Calculated properties

According to GGA-PBEsol, SrGaP [Pnma] has a formation energy of -0.83 eV per atom. According to BEEF-vdW, the NiIn<sub>2</sub> (010) surface [Fddd] (9.4 Å film) has a work function of 4.28 eV. According to r²SCAN+SOC, the Pd<sub>6</sub>SnSb<sub>2</sub> (10-10) surface [P-62m] (12.9 Å film) has a density of states within about 0.2 eV of the Fermi level of 0.367 states/eV per atom. According to GGA-PBEsol, Zn<sub>5</sub>In<sub>2</sub>Te<sub>4</sub>Se<sub>4</sub> [C2] has a formation energy of -0.46 eV per atom. According to optB88-vdW, a neutral Bi antisite on the As site in Pd<sub>5</sub>BiAs [P4/mmm] (28-atom cell, from the pure elements) (remark: doubtful: it includes the strain energy of another functional's geometry) has a formation energy of 2.09 eV. At the GGA-PBEsol level, Al<sub>3</sub>GaSe<sub>2</sub>S<sub>2</sub>Te<sub>2</sub> [P1] (remark: doubtful: two programs disagree under PBEsol) shows an onset of strong absorption (10 per μm) of 2.646 eV. At the HSE level, Cd substituting for Au in BaAgAuS2 [C2/m] (1 in 6) shows a calculated widest gap near the Fermi level of 1.659 eV and a calculated gap between filled and empty levels of 0.000 eV. At the HISS level, the Sc<sub>3</sub>Rh<sub>4</sub>Zn (10-10) surface [R-3m] (6.4 Å film) (remark: doubtful: it includes the strain energy of another functional's geometry) shows a surface energy of 2.10 J/m².